First-principles data

Within hybrid DFT (HSE06), C5H3CuIN3S (space group P2_1/c, No. 14) is found to have a calculated 1L band gap of 2.51 eV.
aluminum monoselenide (space group P6_3mc, No. 186) was studied in hybrid DFT (HSE06), where its calculated 1L band gap equals 2.68 eV.
Within r²SCAN+rVV10, CoSBr (space group Pmmn, No. 59) is found to have a calculated 1L band gap of 0.33 eV and a calculated smallest direct gap of the isolated layer of 0.34 eV.
CaMn(HAsO4)2·2H2O (space group P-1, No. 2) was studied in r²SCAN+U+rVV10, where its calculated 1L band gap equals 3.27 eV and its calculated smallest direct gap of the isolated layer equals 3.28 eV.
Within r²SCAN+rVV10, Re2YbO8 (space group P-3m1, No. 164) is found to have a calculated 1L band gap of 0.39 eV, a calculated smallest direct gap of the isolated layer of 0.42 eV and a calculated energy gap of an isolated layer including spin–orbit effects of 0.07 eV.
Within hybrid DFT (HSE06), GaBiY2S6 (space group P2_1/m, No. 11) is found to have a calculated 1L band gap of 1.34 eV.
C9H4FeN2O4 (space group P2_1/c, No. 14) was studied in hybrid DFT (HSE06), where its calculated 1L band gap equals 3.14 eV.
SnGaICl4 (space group C2/m, No. 12) was studied in hybrid DFT (HSE06), where its calculated 1L band gap equals 3.88 eV.
Within r²SCAN+rVV10, Ba8AgAu3 (space group R-3m) is found to have a calculated 1L band gap of 0.00 eV.
CdLiI3 (space group C2/m, No. 12) was studied in hybrid DFT (HSE06), where its calculated 1L band gap equals 4.03 eV.
Within hybrid DFT (HSE06), cadmium chloride (space group P-3m1, No. 164) is found to have a calculated 1L band gap of 5.45 eV.
IrAg2TlBr8 (space group P2/m, No. 10) was studied in hybrid DFT (HSE06), where its calculated 1L band gap equals 1.26 eV.
TlLiO (space group Pmmn, No. 59) was studied in hybrid DFT (HSE06), where its calculated 1L band gap equals 1.07 eV.
Within r²SCAN+rVV10, Nb2CS2 (space group P-3m1) is found to have a calculated 1L band gap of 0.00 eV.
zirconium monofluoride (space group R-3m, No. 166) was studied in r²SCAN+rVV10, where its calculated 1L band gap equals 0.00 eV.
In2Mg2S5 (space group P-3m1, No. 164) was studied in hybrid DFT (HSE06), where its calculated 1L band gap equals 2.40 eV.
cadmium iodide (space group P-3m1, No. 164) was studied in hybrid DFT (HSE06), where its calculated 1L band gap equals 3.44 eV.
Within hybrid DFT (HSE06), RbHC4O4Cl6 (space group C2/c) is found to have a calculated 1L band gap of 6.03 eV.
Within hybrid DFT (HSE06), Co2CaCl6 (space group C2/m, No. 12) is found to have a calculated 1L band gap of 4.55 eV.
TaOBr2 (space group C2/m, No. 12) was studied in hybrid DFT (HSE06), where its calculated 1L band gap equals 1.87 eV.
Au2IrBa8 (space group C2/m, No. 12) was studied in r²SCAN+rVV10, where its calculated 1L band gap equals 0.00 eV.
Within hybrid DFT (HSE06), LiI·2H2O (space group P-1, No. 2) is found to have a calculated 1L band gap of 4.95 eV.
Within hybrid DFT (HSE06), C9H10NO9Tb (space group P-1) (remark: 4f levels left out) is found to have a calculated 1L band gap of 3.95 eV.
Co(C4H6N8)(N3)2 (space group P-1, No. 2) was studied in r²SCAN+rVV10, where its calculated 1L band gap equals 1.21 eV and its calculated smallest direct gap of the isolated layer equals 1.25 eV.